Calculated properties

| Formula | Symmetry | System | Functional | Remark | Result |
|---|---|---|---|---|---|
| trigonal CMoNRu | P3m1, No. 156 | - | PBE+SOC | - | near-Fermi-level density of states (DOS, window half-width ≈ 0.2 eV) 0.552 states/eV per atom |
| cubic BaNb₂O₆Sr | Fm3̄m, No. 225 | +1% biaxial strain in the (001) plane | LDA | - | near-Fermi-level density of states (DOS, window half-width ≈ 0.2 eV) 0.243 states/eV per atom; total energy per atom referenced to zero strain 3.489 meV per atom; avg. in-plane stress (+ = tension) 4.161 GPa |
| hexagonal Br₂InP₂V | P6̄m2, No. 187 | - | PBE | - | near-Fermi-level density of states (DOS, window half-width ≈ 0.2 eV) 0.580 states/eV per atom |
| hexagonal As₃Cd₄Cu | P6̄m2, No. 187 | at 6 GPa | rev-vdW-DF2 | - | near-Fermi-level density of states (DOS, window half-width ≈ 0.2 eV) 0.349 states/eV per atom |
| α-NbPd₃ | - | - | PBE | - | near-Fermi-level density of states (DOS, window half-width ≈ 0.2 eV) 0.493 states/eV per atom; mean carrier speed at the Fermi energy 4.414 10⁵ m/s; isotropically averaged Drude plasma energy 4.378 eV; ab-plane unscreened plasma frequency 4.756 eV; Drude ħω_p (c-axis component) 3.499 eV; orientationally averaged ρλ figure of merit 13.33 10⁻¹⁶ Ω m² |
| cubic niobium nitride (NbN) | Fm3̄m, No. 225 | - | r2SCAN | - | near-Fermi-level density of states (DOS, window half-width ≈ 0.2 eV) 0.476 states/eV per atom; mean carrier speed at the Fermi energy 8.490 10⁵ m/s |
| InFeNP | Pmm2 | - | PBEsol | - | near-Fermi-level density of states (DOS, window half-width ≈ 0.2 eV) 0.497 states/eV per atom |
| monoclinic Al₂As₃In₂N | Pm, No. 6 | - | RPBE | - | near-Fermi-level density of states (DOS, window half-width ≈ 0.2 eV) 0.083 states/eV per atom |
| PtCoO2 | R-3m | -4.5% uniaxial strain along [11-20] | PBEsol | - | near-Fermi-level density of states (DOS, window half-width ≈ 0.2 eV) 0.224 states/eV per atom; axial stress under uniaxial loading (tensile positive) -14.98 GPa |
| trigonal Ce₂O₃Y | P3̄m1, No. 164 | - | PBEsol | doubtful | near-Fermi-level density of states (DOS, window half-width ≈ 0.2 eV) 1.039 states/eV per atom |
| rhombohedral AsGaPTl | R3m, No. 160 | - | WC | doubtful | near-Fermi-level density of states (DOS, window half-width ≈ 0.2 eV) 0.068 states/eV per atom |
| tetragonal In₅IrLa | P4/mmm, No. 123 | +1.6% biaxial strain in the (001) plane | PBE | - | near-Fermi-level density of states (DOS, window half-width ≈ 0.2 eV) 0.339 states/eV per atom; total energy per atom referenced to zero strain 4.792 meV per atom; avg. in-plane stress (+ = tension) 1.887 GPa |